Calculated properties

formula, case, functional, remark, onset of the O K-edge absorption (where the cross-section reaches 0.25 Mb) [eV], centroid of the O K-edge absorption (over 528 to 548 eV) [eV], peak energy of the O K-edge absorption (1st of 4 peaks) [eV], peak energy of the O K-edge absorption (2nd of 4 peaks) [eV], peak energy of the O K-edge absorption (3rd of 4 peaks) [eV], peak energy of the O K-edge absorption (4th of 4 peaks) [eV]
amorphous InGaZnO4 with a low mass density of 5.53 g cm⁻³, "O atom (neighbours Ga at 1.84 Å (which has 4 O), Ga at 1.85 Å (4 O), Zn at 2.05 Å (5 O); 3.44 Å from the defect) at an O vacancy (charge 0; the missing O was bonded to 2 In and 1 Ga; nearest metals In at 1.5 Å, In at 2.0 Å, Ga at 2.9 Å, Ga at 3.2 Å and In at 3.2 Å), 1 eV broadening, energies calibrated against the measured ZnO peak", r²SCAN with a full core hole, such values missed their lab check; a learned potential made the glass, 532.23, 538.80, 534.9, 537.2, 540.2, 546.1